Computed values

We ran HSE on the (10-10) surface of Hf2VN3 (hafnium vanadium nitride) (P-3m1) (8.1 Å thick) (remark: doubtful) and found that its calculated electronic band gap is 0.00 eV.

When RhCu5 intermetallic (C2/m) is calculated with r²SCAN, the calculated electronic band gap is 0.00 eV.

When the (110) surface of RuNi3Al4 (P4/mmm) (6.2 Å film) is calculated with HSE, the calculated electronic band gap is 0.00 eV.

We ran HSE on a (100) surface slab of ordered Hf0.5Ti0.5VO4 (thickness t ≈ 10 Å (ordered-cell indices), S substitution at the outermost O sites) and found that its calculated electronic band gap is 0.00 eV.